Calculated properties

HfNiCuAl (space group P6̄m2, hexagonal) | DFT (r2SCAN) | mean Bader charge on hafnium atoms 1.64 e | mean Bader charge on nickel atoms -1.77 e | mean Bader charge on copper atoms -1.38 e | mean Bader charge on aluminum atoms 1.52 e
CaY2 (space group I4/mmm) | DFT (r2SCAN) | volume-normalized absorption cross section of a small nanosphere in water (400–700 nm) 30 μm²/μm³ | volume-normalized absorption cross section of a small nanosphere in water (700–1350 nm) 5.7 μm²/μm³
NiFe₂V₃(PO₄)₆ (space group P1, triclinic) | r2SCAN+U | formation enthalpy -2.3 eV/atom
Sr₂Zn₂Si (space group C2/m, monoclinic) | DFT (r2SCAN) | interband contribution to ε2 at 3 eV 8.3 | interband contribution to ε2 at 5 eV 4.7
ZrAuAl (space group P-62m) | DFT (r2SCAN) | λ at the reflectance dip 550 nm | reflectance at the local minimum of the reflection spectrum 50 %
Sr₃Pt₃Al₂ (space group Pnma, orthorhombic) | DFT (r2SCAN) | per-atom electron population of the occupied Pt(5d) states 9.3 | occupied Pt 5d band centre relative to EF -3.16 eV | per-atom electron population of the occupied Al(3p) states 2.4 | occupied Al 3p band centre relative to EF -2.80 eV
Mg₃₀TiVO₃₂ (space group P4/mmm, tetragonal) | r2SCAN+U | nearest-neighbour Mg–O distance 2.04 Å | nearest-neighbour V–O distance 2.10 Å | nearest-neighbour Ti–O distance 2.11 Å
Co2IrPt3 (space group Cmmm) | DFT (r2SCAN) | DOS at EF 0.79 per eV per atom
Sr₂LaNi₉ (space group R3̄m, rhombohedral) | DFT (r2SCAN) | mean Bader charge on strontium atoms 1.18 e | mean Bader charge on lanthanum atoms 1.44 e | mean Bader charge on nickel atoms -0.42 e
Y₆CrGe₂S₁₄ (space group P1, triclinic) | DFT (r2SCAN) | shear modulus of elasticity 29.1 GPa | tensile modulus 76.0 GPa | Poisson ratio 0.30 | density 4.03 g/cc | K 61.4 GPa | universal anisotropy index (5G_V/GR + KV/KR − 6) 2.3
Cs₂U₃S₈ (space group C2/m, monoclinic) | hybrid DFT (HSE06) | calculated smallest direct band-gap energy Eg,dir 0.52 eV
InNpBr₄ (space group C2/c, monoclinic), Mössbauer signal from 237Np nuclei | DFT (r2SCAN) | δ(Np) relative to NpAl₂ 29 mm/s